First-principles data

Compound	Case	Theory	Internuclear distance of the scissile Sc–N bond to the leaving group [angstrom]	Scandium–fluorine distance in the new bond [angstrom]	Angle between the newly bound group and the leaving group at the reaction center [°]
intermediate species in Sc–N bond rupture via F⁻ attack on Sc(OH)2(H2O)-NHSc(OH)2(H2O) (a molecular model of ScN) in aqueous medium	3 further explicit waters, etchant at 1 mol/L, a path on which the metal first binds the new group; at this point: with the bond whole and a new group other than water on the metal	B3LYP-D4/C-PCM	2.278	1.992	171